Simulation summary

Task: estimate the PBEsol on r²SCAN geometries result for Sn at an Mo site in a-Mo$_2$C (avg. over sites) (remark: not checked against measurements; a learned potential made the glass; some hops differ from the host atom's; sites were chosen for an easy hop of the host's atom).
Answer: binding energy to a neighboring Mo vacancy (positive = attractive) 0.51 eV

Q: What does RPBE on r²SCAN geometries give for Ge at an Mo site in a-MoN (avg. over sites) (remark: not checked against measurements; a learned potential made the glass; sites were chosen for an easy hop of the host's atom)?
A: The binding energy to a neighboring Mo vacancy (positive = attractive) is 0.39 eV.

Q: What does RPBE on r²SCAN geometries give for B on Mo's site in amorphous MoN (mean over sites) (remark: not checked against measurements; a learned potential made the glass; only 1 site gave a value; sites were chosen for an easy hop of the host's atom)?
A: The binding energy to a neighboring Mo vacancy (positive = attractive) is 0.61 eV.